formula	space group	method	result
Se2SnTe2Ti	C2, No. 5	PBEsol	volume per atom 31.1 Å3/atom
NbWTe4	Cm	r2SCAN+rVV10	lowest zone-center optical phonon frequency (negative if imaginary) 81.86 cm⁻¹